At the r²SCAN level, SrNiOS [No. 129] shows a Pugh ratio (K/G) of 2.86, a P-wave velocity VP of 4.93 km/s, a shear wave velocity of 2.41 km/s, an average speed of sound of 2.71 km/s, a Debye temperature of 312 K and a minimum phonon thermal conductivity of 0.81 W/mK.
At the r²SCAN level, Tm2CdGe2 [No. 127] (remark: metallic, and in good metals electrons carry most of the heat) shows a Pugh ratio (K/G) of 1.56, a P-wave velocity VP of 4.13 km/s, a shear wave velocity of 2.43 km/s, an average speed of sound of 2.69 km/s, a Debye temperature of 289 K and a minimum phonon thermal conductivity of 0.65 W/mK.
At the r²SCAN level, YAl2N3 [Cmc21] shows a Pugh ratio (K/G) of 2.14, a P-wave velocity VP of 8.33 km/s, a shear wave velocity of 4.47 km/s, an average speed of sound of 4.99 km/s, a Debye temperature of 641 K and a minimum phonon thermal conductivity of 1.8 W/mK.
According to r²SCAN, AgAu9In2 [No. 123] (remark: metallic, and in good metals electrons carry most of the heat) has a Pugh ratio (K/G) of 8.97, a P-wave velocity VP of 3.06 km/s, a shear wave velocity of 0.95 km/s, an average speed of sound of 1.09 km/s, a Debye temperature of 123 K and a minimum phonon thermal conductivity of 0.40 W/mK.
At the r2SCAN+rVV10 level, BiSbAs2 [No. 6] (remark: metallic, and in good metals electrons carry most of the heat) shows a Pugh ratio (K/G) of 1.70, a P-wave velocity VP of 3.27 km/s, a shear wave velocity of 1.88 km/s, an average speed of sound of 2.08 km/s, a Debye temperature of 207 K and a minimum phonon thermal conductivity of 0.43 W/mK.
At the r²SCAN level, ScMgNiPt [No. 216] (remark: metallic, and in good metals electrons carry most of the heat) shows a Pugh ratio (K/G) of 3.68, a P-wave velocity VP of 4.46 km/s, a shear wave velocity of 1.99 km/s, an average speed of sound of 2.25 km/s, a Debye temperature of 267 K and a minimum phonon thermal conductivity of 0.75 W/mK.
At the r²SCAN level, Zr2NbGe6 [No. 21] (remark: metallic, and in good metals electrons carry most of the heat) shows a Pugh ratio (K/G) of 1.29, a P-wave velocity VP of 5.94 km/s, a shear wave velocity of 3.66 km/s, an average speed of sound of 4.04 km/s, a Debye temperature of 464 K and a minimum phonon thermal conductivity of 1.1 W/mK.
At the r2SCAN+rVV10 level, Ag2TeSeS2 [No. 9] shows a Pugh ratio (K/G) of 2.34, a P-wave velocity VP of 2.68 km/s, a shear wave velocity of 1.40 km/s, an average speed of sound of 1.56 km/s, a Debye temperature of 163 K and a minimum phonon thermal conductivity of 0.37 W/mK.
At the r²SCAN level, MoFeB2 [No. 38] (remark: metallic, and in good metals electrons carry most of the heat) shows a Pugh ratio (K/G) of 1.57, a P-wave velocity VP of 8.08 km/s, a shear wave velocity of 4.74 km/s, an average speed of sound of 5.26 km/s, a Debye temperature of 742 K and a minimum phonon thermal conductivity of 2.2 W/mK.
According to r²SCAN, MnTi2Se4 [No. 12] has a Pugh ratio (K/G) of 1.57, a P-wave velocity VP of 4.61 km/s, a shear wave velocity of 2.71 km/s, an average speed of sound of 3.00 km/s, a Debye temperature of 326 K and a minimum phonon thermal conductivity of 0.74 W/mK.
According to r²SCAN, MgIn5S8 [No. 216] (remark: metallic, and in good metals electrons carry most of the heat) has a Pugh ratio (K/G) of 3.76, a P-wave velocity VP of 4.54 km/s, a shear wave velocity of 2.01 km/s, an average speed of sound of 2.27 km/s, a Debye temperature of 237 K and a minimum phonon thermal conductivity of 0.59 W/mK.
According to r²SCAN, Mg2Au2Sb [No. 127] (remark: metallic, and in good metals electrons carry most of the heat) has a Pugh ratio (K/G) of 3.64, a P-wave velocity VP of 3.38 km/s, a shear wave velocity of 1.52 km/s, an average speed of sound of 1.71 km/s, a Debye temperature of 189 K and a minimum phonon thermal conductivity of 0.49 W/mK.
According to r²SCAN, ZrCrP [No. 62] (remark: metallic, and in good metals electrons carry most of the heat) has a Pugh ratio (K/G) of 1.36, a P-wave velocity VP of 6.83 km/s, a shear wave velocity of 4.16 km/s, an average speed of sound of 4.59 km/s, a Debye temperature of 550 K and a minimum phonon thermal conductivity of 1.4 W/mK.
At the r²SCAN level, ScZr2Co3 [No. 164] (remark: metallic, and in good metals electrons carry most of the heat) shows a Pugh ratio (K/G) of 1.75, a P-wave velocity VP of 5.68 km/s, a shear wave velocity of 3.23 km/s, an average speed of sound of 3.59 km/s, a Debye temperature of 423 K and a minimum phonon thermal conductivity of 1.1 W/mK.
According to r²SCAN, Rb3K2TlF6 [No. 12] has a Pugh ratio (K/G) of 2.22, a P-wave velocity VP of 3.52 km/s, a shear wave velocity of 1.87 km/s, an average speed of sound of 2.08 km/s, a Debye temperature of 225 K and a minimum phonon thermal conductivity of 0.53 W/mK.
According to r²SCAN, Y2Pt4GaAl [P-3m1] (remark: metallic, and in good metals electrons carry most of the heat) has a Pugh ratio (K/G) of 2.87, a P-wave velocity VP of 4.17 km/s, a shear wave velocity of 2.03 km/s, an average speed of sound of 2.29 km/s, a Debye temperature of 257 K and a minimum phonon thermal conductivity of 0.65 W/mK.
According to r2SCAN+rVV10, TiS3 [No. 11] has a Pugh ratio (K/G) of 1.61, a P-wave velocity VP of 5.02 km/s, a shear wave velocity of 2.92 km/s, an average speed of sound of 3.24 km/s, a Debye temperature of 364 K and a minimum phonon thermal conductivity of 0.86 W/mK.
According to r²SCAN, Y5Rh2In4 [No. 55] (remark: metallic, and in good metals electrons carry most of the heat) has a Pugh ratio (K/G) of 1.88, a P-wave velocity VP of 4.26 km/s, a shear wave velocity of 2.37 km/s, an average speed of sound of 2.64 km/s, a Debye temperature of 273 K and a minimum phonon thermal conductivity of 0.60 W/mK.
According to r²SCAN, Ba2Au6ZnAl [No. 166] (remark: metallic, and in good metals electrons carry most of the heat) has a Pugh ratio (K/G) of 3.83, a P-wave velocity VP of 2.96 km/s, a shear wave velocity of 1.30 km/s, an average speed of sound of 1.47 km/s, a Debye temperature of 151 K and a minimum phonon thermal conductivity of 0.37 W/mK.
According to r²SCAN, Ba3InCl3F6 [No. 176] has a Pugh ratio (K/G) of 2.09, a P-wave velocity VP of 4.10 km/s, a shear wave velocity of 2.21 km/s, an average speed of sound of 2.47 km/s, a Debye temperature of 269 K and a minimum phonon thermal conductivity of 0.64 W/mK.
At the r²SCAN level, Sc2MnC2 [No. 12] (remark: metallic, and in good metals electrons carry most of the heat) shows a Pugh ratio (K/G) of 1.41, a P-wave velocity VP of 7.46 km/s, a shear wave velocity of 4.50 km/s, an average speed of sound of 4.98 km/s, a Debye temperature of 620 K and a minimum phonon thermal conductivity of 1.6 W/mK.
At the r²SCAN level, Li4MoO5 [P-1] shows a Pugh ratio (K/G) of 1.53, a P-wave velocity VP of 6.51 km/s, a shear wave velocity of 3.85 km/s, an average speed of sound of 4.27 km/s, a Debye temperature of 616 K and a minimum phonon thermal conductivity of 1.9 W/mK.
At the r²SCAN level, Nb5MnRu10B4 [No. 83] (remark: metallic, and in good metals electrons carry most of the heat) shows a Pugh ratio (K/G) of 1.84, a P-wave velocity VP of 6.88 km/s, a shear wave velocity of 3.86 km/s, an average speed of sound of 4.30 km/s, a Debye temperature of 544 K and a minimum phonon thermal conductivity of 1.5 W/mK.
According to r²SCAN, Fe5Co6Al [No. 71] (remark: metallic, and in good metals electrons carry most of the heat) has a Pugh ratio (K/G) of 1.64, a P-wave velocity VP of 6.75 km/s, a shear wave velocity of 3.91 km/s, an average speed of sound of 4.34 km/s, a Debye temperature of 573 K and a minimum phonon thermal conductivity of 1.6 W/mK.